PtV2Te6, 2D sheet
functional: HSE06
vacuum work function: 5.37 eV

AlSnS2 in R-3m, neutral S vacancy, 28-atom cell, from the pure elements
functional: HSE06
remark: doubtful: it includes the strain energy of another functional's geometry
formation enthalpy: 0.98 eV

CaNiCu4 in P-6m2
functional: HSE03
electronic density of states near the Fermi level (within about 0.4 eV): 0.293 states/eV per atom
VRH shear modulus G: 43.09 GPa
polycrystalline Young's modulus (Hill): 111.8 GPa
elastic stiffness constant C11: 137.6 GPa
elastic stiffness constant C12: 62.52 GPa
elastic stiffness constant C13: 64.60 GPa

enargite-type Cu3SbS4, Ti_{Sb} defect, 1 out of 4
functional: r²SCAN+SOC
electronic density of states near the Fermi level (within about 0.4 eV): 0.359 states/eV per atom